Computed values

| Compound | Symmetry | System | Functional | Remark | Result |
|---|---|---|---|---|---|
| orthorhombic ZnSnAsP | #24 | - | evGW@r²SCAN | - | calculated lowest direct band-gap energy E_dir 1.175 eV |
| LiScRhSb | F-43m | - | DFT-PBEsol | - | formation energy -0.89 eV per atom |
| trigonal Cd6S2SeTe3 | #156 | +2% [0001] uniaxial strain | DFT-PBEsol | - | calculated band gap 0.00 eV |
| monoclinic MnCd2Bi3S6 (manganese cadmium bismuth sulfide) | #12 | - | DFT-PBEsol | not the ground state | D_calc 6.446 g/cm^3; mean NN distance 2.466 angstrom; a 6.286 angstrom; length of lattice vector b 11.07 angstrom; c 8.456 angstrom; β angle of the conventional unit cell 105.8 ° |
| tetragonal AuIn2AsS2 | #119 | - | PET-MAD-S 1.6+D3(BJ) (machine-learned potential) | - | formation energy -0.38 eV per atom |
| orthorhombic Nd3Fe3Ge7 (neodymium iron germanide) | #38 | - | DFT-PBE | - | formation energy -0.49 eV per atom |
| cubic perovskite silver tantalate | - | - | DFT-PBEsol | - | calculated lowest direct band-gap energy E_dir 2.190 eV |
| Y6ScInN8 | P2/m | - | DFT-PBEsol | - | calculated band gap 0.40 eV |